## reaction Ru(Me-amd)2(CO)2* → Ru(Me-amd)(CO)2* + Me-amd* on Ru(10-15) precovered with 17.7 Si per nm², 1.69 nm² cell, Me-amd: N,N'-dimethylacetamidinate
RPBE//rev-vdW-DF2 results
remark: the surface itself rearranges; the layer is metastable; DFT didn't follow the whole path; it binds differently on the clean surface; the clean surface's cell may differ in width
transition-state destabilisation relative to the clean surface, both energies referenced to the gas (positive = less stable): 2.19 eV

## the reaction Mo(PhEt)2* → Mo(PhEt)* + PhEt* on Mo(321) precovered with 7.8 H per nm², 1.67 nm² cell, PhEt: ethylbenzene
rev-vdW-DF2 results
remark: this method missed its lab check on clean surfaces' barriers; DFT didn't follow the whole path
transition-state destabilisation relative to the clean surface, both energies referenced to the gas (positive = less stable): 0.89 eV